A Ga atom (bonded to 3 O and 1 H; to 4 O without the defect; 1.74 Å from the defect) at an O vacancy holding two H (charge +2; as one H on metal and a hydroxyl; the missing O was bonded to 2 Ga and 2 Zn; nearest metals Ga at 1.8 Å, Ga at 1.9 Å, Zn at 2.6 Å, Zn at 3.4 Å and Zn at 3.6 Å) in low-density amorphous InGaZnO4 (5.24 g/cm³) was studied in LAK on r²SCAN geometries (remark: such values missed their lab check; a learned potential made the glass; includes a lasting rearrangement of the glass), where its ⁷¹Ga NMR quadrupolar coupling parameter C_Q equals 23.5 MHz.